vacuum-separated ZrO2 (110) slab containing 4 cation planes and constructed from the tetragonal structure (space group P42/nmc), indexed on a 3.6 × 3.6 × 5.2 Å cell, with 2 × (O replaced by 2 F) on each face per 26 Å² cell; HSE06 on r2SCAN+rVV10 geometries (remark: not checked against measurements); bulk energy of the parent phase with respect to monoclinic P21/c bulk 95.3 meV per cation
polar o-phase (Pca21) HfO2 (111) film with 5 layers of metal ions and vacuum on both sides, polar axis c, with 2 × (F⁻ added on the positive face and O replaced by F on the negative face) per 45 Å² cell; r2SCAN on r2SCAN+rVV10 geometries (remark: not checked against measurements); bulk energy of the parent phase with respect to monoclinic P21/c bulk 61.7 meV per cation; vacuum level offset ΔE_vac (positive polar face minus negative polar face) 0.05 eV
vacuum-separated Hf0.5Zr0.5O2 (112) slab containing 8 cation planes and constructed from the tetragonal structure (space group P42/nmc), indexed on a 3.6 × 3.6 × 5.2 Å cell, Hf and Zr in alternate planes, with 3 HCl taken up on each face per 37 Å² cell; LDA on r2SCAN+rVV10 geometries (remark: not checked against measurements); bulk energy of the parent phase with respect to monoclinic P21/c bulk 84.7 meV per cation